DFT results

Calculations on an In atom (with a share of the trapped electrons; neighbours O at 2.16, 2.18, 2.24, 2.25 and 2.28 Å; nearest metal In at 2.80 Å; 4.8 Å from the defect) at interstitial H (charge -1; as a hydroxyl; nearest metals In at 2.6 Å, In at 2.7 Å, In at 2.8 Å, In at 2.8 Å and Zn at 3.1 Å) in amorphous phase of In-Ga-Zn-O with 4:2:3 cation stoichiometry with HSE06 ΔSCF on r2SCAN geometries (remark: not checked against measurements; a learned potential made the glass; it may ionize in a larger cell; metals trap two of the electrons, and in HSE06 such forms are almost never as stable as charge +1; includes a lasting rearrangement of the glass; without the cell's charged background, about 0.2 eV higher per unit of positive charge) yield a ΔE_B(In 3d) with respect to the pristine-film In average of -0.47 eV.
Calculations on molybdenum replacing one host atom in the outermost plane of the copper (110) surface with r2SCAN+rVV10 on rescaled rev-vdW-DF2 geometries (remark: the same calculation in rev-vdW-DF2 missed its lab check on pure metals; magnetic, but relaxed without spin) yield a substitution energy E_sub (Mo on the Cu site, elemental solid reference states) of 2.78 eV and an energy of segregation from the corresponding site 3.7 Å deep to this site (negative if favorable) of 0.89 eV.